Formula, Case, Theory, Shortest bond from adsorbate O to surface Ru [Å], Shortest bond from adsorbate C to surface Ru [Å], Longest O-C bond length within the adsorbate [Å], O-H bond length within the adsorbate [Å]
COOH adsorbed on the Ru(0001) surface precovered with 2.9 × 10^14 CH₂CHCH₂/cm², 1.02 nm² of surface per periodic cell, rev-vdW-DF2, 2.19, 2.02, 1.36, 0.98